DFT results

formula; symmetry; system; functional; remark; surface energy σ [J m-2]
CoHf3Ge2; Pnma; (100) face, t_film = 15.8 Å; HSEsol; doubtful: it includes the strain energy of another functional's geometry; 2.02
InCdLiSe3; Cm; (010) face, t_film = 10.5 Å; vdW-DF-C09; doubtful: it includes the strain energy of another functional's geometry; 0.52
MgZnTe2; Pnma; (100) surface, 11.2 Å film; r2SCAN; -; 0.28
CmCl3; P6_3/m; (10-10) face, t_film = 12.7 Å; HSE12; doubtful: it includes the strain energy of another functional's geometry; 0.08
Mg4La5Al; P4/mmm; (110) surface, 5.5 Å film; r2SCAN; -; 0.86
Cu4Pt5W; P4/mmm; (101) face, t_film = 10.9 Å; r2SCAN; -; 2.13
In4AgZr5; P4/mmm; (110) face, t_film = 8.8 Å; r2SCAN; -; 1.41
Ir2V; I4_1/amd; (101) face, t_film = 7.4 Å; PBEsol; -; 3.45
Al3Cu3Ni; R3m; (11-20) face, t_film = 5.4 Å; SevenNet-0 (machine-learned potential); -; 1.26
RbRuF6; R-3m; (11-20) surface, 11.7 Å film; r²SCAN+D3(BJ)-ATM; doubtful: it includes the strain energy of another functional's geometry; 0.16
Tl2PdHgCl6; C2/m; (100) surface, 10.3 Å film; MACE-MPA-0 (machine-learned potential); -; 0.06
GeO2 (germanium(IV) oxide); Pna2_1; (010) face, t_film = 10.8 Å; PBEsol; -; 1.47
CaAs2; P21/m; (010) surface, 3.8 Å film; BLYP+D3(BJ); doubtful: it includes the strain energy of another functional's geometry; 1.01
AgIr3Sc4; R-3m; (11-20) face, t_film = 11.4 Å; r²SCAN+SOC; doubtful: it includes the strain energy of another functional's geometry; 1.61
Cu6Al; R-3m; (11-20) surface, 5.2 Å film; r2SCAN; -; 1.63
Pt4Cu3Al; C2/m; (100) surface, 3.9 Å film; r2SCAN; -; 1.99
La2ReO5; I4/m; (100) surface, 8.9 Å film; r2SCAN; doubtful: it includes the strain energy of another functional's geometry; 1.28
Au3GeSb; P-1; (010) surface, 6.2 Å film; MACE-MPA-0 (machine-learned potential); doubtful; 0.27
Cs2SrSn2S4; C2/m; (100) surface, 7.9 Å film; LDA; -; 0.27
IrBaP; Cmce; (001) face, t_film = 11.5 Å; PET-OMat-S (machine-learned potential); -; 1.13
Al5CuPtSr; Imm2; (010) face, t_film = 18.2 Å; PBEsol; -; 1.34
Ni4Cr; I4/m; (001) face, t_film = 6.9 Å; PBEsol; -; 2.86
AlIn2; Fddd; (010) face, t_film = 9.7 Å; r²SCAN+rVV10; doubtful: it includes the strain energy of another functional's geometry; 0.66
Rh2ScSi2; I4/mmm; (100) face, t_film = 3.9 Å; HSE06; doubtful: it includes the strain energy of another functional's geometry; 2.02